Calculated properties

DFT (PBEsol) predicts that CuScOS (101) [P4/nmm] (16.5 Å film) has a surface energy of 0.51 J/m^2.
DFT (PBEsol) predicts that MgZn2F6 [P-31m] has a bulk modulus B0 of 99 GPa.
PET-OMAD-S (machine-learned potential) gives Mg2B [C2/m] an average volume per atom of 15.7 Å^3/atom.
GAM gives Si_Al^0 in a sheet of AlPSiS (48-atom cell) (remark: doubtful) a work function of 4.01 eV.
HSE06 hybrid DFT predicts that Cu5Co2 (100) [C2/m] (4.1 Å film) (remark: doubtful: the cells may be in different spin or electronic states, so their differences needn't come from the stated change) has an average DOS within approximately ±0.2 eV of the Fermi level of 0.250 states/eV per atom, a spin polarization near the Fermi level of -10.23 % and a largest atomic spin magnetic moment of 2.190 μB.
WC gives RhTaGe (010) [Pnma] (3.8 Å film) an average DOS within approximately ±0.2 eV of the Fermi level of 0.875 states/eV per atom.
rVV10 gives a two-dimensional (2D) nanosheet of TiTe5 [Cmcm] (1 layer) an average DOS within approximately ±0.2 eV of the Fermi level of 0.132 states/eV per atom.
SevenNet-l3i5 (machine-learned potential) gives CuRbO2 (100) [Cmcm] (4.9 Å film) a surface energy of 0.16 J/m^2.
AM05 gives v_F^0 (4-fold site) in CaF2 [P-62m] (54-atom cell, Ca-rich) (remark: doubtful: it includes the strain energy of another functional's geometry) an E_f of 0.83 eV.
EV93 predicts that Cu_Pt in L12 Pt3Cr [Pm-3m] (1 in 24) has an average DOS within approximately ±0.4 eV of the Fermi level of 1.079 states/eV per atom, a spin polarization near the Fermi level of 57.81 %, a cell spin magnetic moment of 21.58 μB and a largest atomic spin magnetic moment of 2.894 μB.
DFT (PBEsol) predicts that CuCo4Ti5 [P4/mmm] has a net spin moment of 0.26 Bohr magnetons per atom.
r2SCAN meta-GGA predicts that a neutral Ca vacancy in CaIrPtSi2 [P4/nmm] (30-atom cell) has an average nearest-neighbor outward relaxation at the defect site of -0.015 angstrom and a largest displacement magnitude among host-lattice atoms of 0.030 angstrom.